Calculations on VRuAgZn in F-43m with HSE06 yield a DOS near E_F (about ±0.2 eV) of 0.192 states/eV per atom, a DOS spin polarization near E_F of -38.94 % and a largest atomic spin magnetic moment of 2.043 Bohr magnetons.